First-principles data

The niobium-vacancy pair (Nb_Zr–V_O) in baddeleyite (zirconium dioxide) (charge -2, spin 1/2, on the O site with 4 Zr at a mean 2.21 Å, about C1 symmetry, nucleus: Nb with 6 O at 2.07 to 2.36 Å, part of the defect and with the most spin) was studied in PBEsol on HSE06 geometries (remark: not checked against measurements), where its CQ(⁹³Nb) equals -18.9 MHz.
Nb on Al's site in α-Al2O3 in R-3c (charge +1, spin 1/2, about C1 symmetry, nucleus: Nb with 6 O at 1.90 to 2.09 Å, part of the defect and with the most spin) was studied in PBEsol on HSE06 geometries (remark: not checked against measurements), where its CQ(⁹³Nb) equals -90.5 MHz.
The indium-niobium pair (In_Hf–Nb_Hf) in monoclinic hafnia in P21/c, #14 (charge +1, spin 1/2, about C1 symmetry, nucleus: Nb with 7 O at 1.88 to 2.26 Å, part of the defect, 3.75 Å from the atom with the most spin) was studied in PBEsol on HSE06 geometries (remark: not checked against measurements), where its CQ(⁹³Nb) equals -51.6 MHz.